Simulation summary

SrMn₂O₃ (P-3m1, no. 164) | r2SCAN+U | fraction of the positive contribution to thermal expansion canceled by modes with negative Grüneisen parameters at room temperature (r2SCAN+U) 0.00 % | mean linear CTE at room temperature (r2SCAN+U, full QHA) 16.2 ppm/°C
Cs₃NiO₃ (P2₁/c, no. 14) | r2SCAN+U | fraction of the positive contribution to thermal expansion canceled by modes with negative Grüneisen parameters at room temperature (r2SCAN+U) 1 %
Ni₁₅Ti₄O₂₄ (P-3m1, no. 164) | r2SCAN+U | fraction of the positive contribution to thermal expansion canceled by modes with negative Grüneisen parameters at room temperature (r2SCAN+U) 0.00 % | mean linear CTE at room temperature (r2SCAN+U, full QHA) 7.4 ppm/°C
Y₄Cr₂TaSbO₁₄ (C2/m, no. 12) | r2SCAN+U | fraction of the positive contribution to thermal expansion canceled by modes with negative Grüneisen parameters at room temperature (r2SCAN+U) 0.00 %
Zn₅Be₄Fe₃Si₆O₂₄ (P1, no. 1) | r2SCAN+U | fraction of the positive contribution to thermal expansion canceled by modes with negative Grüneisen parameters at room temperature (r2SCAN+U) 7 % | mean linear CTE at room temperature (r2SCAN+U, full QHA) 4.4 ppm/°C | strength of the thermoelastic relaxation at room temperature from r2SCAN with a Hubbard U correction 2.46 parts per thousand
Ca₃Mo₂O₇ (Cc, no. 9) | r2SCAN+U | fraction of the positive contribution to thermal expansion canceled by modes with negative Grüneisen parameters at room temperature (r2SCAN+U) 1 % | mean linear CTE at room temperature (r2SCAN+U, full QHA) 7.8 ppm/°C